First-principles data

formula, space group, system, theory, result
BiHP4O12, No. 2, "(010) slab, top layer H (out of HO), then O, O, P, O (out of HO) and PO", r²SCAN, height of occupied surface states above the valence-band maximum (VBM) 0.26 eV; unoccupied surface-state position below the conduction band edge 0.59 eV; scalar surface stress ½ Tr f (positive if tensile) 0.7 N/m
barium pyroborate, No. 14, "(100) slab, top layer O, then Ba and O", r²SCAN, height of occupied surface states above the valence-band maximum (VBM) 0.18 eV; scalar surface stress ½ Tr f (positive if tensile) -0.6 N/m
TaMgLaSrO6, No. 7, "(010) slab, top layer O, then O and La", r²SCAN, height of occupied surface states above the valence-band maximum (VBM) 0.89 eV; scalar surface stress ½ Tr f (positive if tensile) 0.6 N/m
Mg3MoN3, Cmcm, "(001) surface, ending in Mg3MoN3 over Mg3MoN3", r²SCAN, height of occupied surface states above the valence-band maximum (VBM) 0.16 eV; scalar surface stress ½ Tr f (positive if tensile) 2.4 N/m
gadolinium oxyorthosilicate, No. 15, "(20-1) slab, top layer O, then O", r²SCAN, height of occupied surface states above the valence-band maximum (VBM) 0.20 eV; unoccupied surface-state position below the conduction band edge 0.52 eV; scalar surface stress ½ Tr f (positive if tensile) 1.4 N/m
wurtzite magnesium selenide, -, "(10-10) slab, top layer MgSe, then MgSe", r²SCAN+rVV10, height of occupied surface states above the valence-band maximum (VBM) 0.21 eV; scalar surface stress ½ Tr f (positive if tensile) 0.0 N/m
W2BaO6, No. 12, "(021) slab, top layer 2 O, then W", r²SCAN+U, height of occupied surface states above the valence-band maximum (VBM) 0.18 eV; scalar surface stress ½ Tr f (positive if tensile) -0.4 N/m
Ruddlesden-Popper TiYNaO4, No. 57, "(011) slab, top layer 2 O, then Na2Y2Ti2O4", r²SCAN, height of occupied surface states above the valence-band maximum (VBM) 0.14 eV; scalar surface stress ½ Tr f (positive if tensile) 0.9 N/m
Ba2IrO5, Pnma, "(100) surface, ending in Ba (out of BaIr) over 2 O, O, Ir (out of BaIr) and BaO", r²SCAN, height of occupied surface states above the valence-band maximum (VBM) 0.51 eV; scalar surface stress ½ Tr f (positive if tensile) 0.7 N/m
CaGa2O4, P21/c, "(001) surface, ending in 2 O over O, O, Ga, Ga, CaGa and Ga", r²SCAN, height of occupied surface states above the valence-band maximum (VBM) 1.08 eV; unoccupied surface-state position below the conduction band edge 0.12 eV; scalar surface stress ½ Tr f (positive if tensile) -1.1 N/m
barium hexafluoroantimonate, No. 2, "(1-11) slab, top layer F, then F and F", r²SCAN+rVV10, height of occupied surface states above the valence-band maximum (VBM) 0.17 eV; scalar surface stress ½ Tr f (positive if tensile) 0.1 N/m
LaSb5O12, No. 166, "(0001) slab, top layer half a layer of La, then Sb", r²SCAN, height of occupied surface states above the valence-band maximum (VBM) 0.20 eV; unoccupied surface-state position below the conduction band edge 0.79 eV; scalar surface stress ½ Tr f (positive if tensile) 0.0 N/m
strontium yttrium ruthenate, No. 14, "(10-1) slab, top layer O, then O and O", r²SCAN, height of occupied surface states above the valence-band maximum (VBM) 0.15 eV; scalar surface stress ½ Tr f (positive if tensile) 0.7 N/m
ScGd3O6, No. 148, "(21-34) slab, top layer GdO, then GdO and O", r²SCAN, height of occupied surface states above the valence-band maximum (VBM) 0.64 eV; unoccupied surface-state position below the conduction band edge 1.10 eV; scalar surface stress ½ Tr f (positive if tensile) 0.2 N/m
strontium pyroborate, No. 14, "(001) slab, top layer O, then O and B", r²SCAN, height of occupied surface states above the valence-band maximum (VBM) 0.54 eV; scalar surface stress ½ Tr f (positive if tensile) -0.1 N/m
PuCrO3, No. 62, "(100) slab, top layer 2 O, then Pu", r²SCAN, height of occupied surface states above the valence-band maximum (VBM) 0.15 eV; unoccupied surface-state position below the conduction band edge 0.17 eV; scalar surface stress ½ Tr f (positive if tensile) 1.3 N/m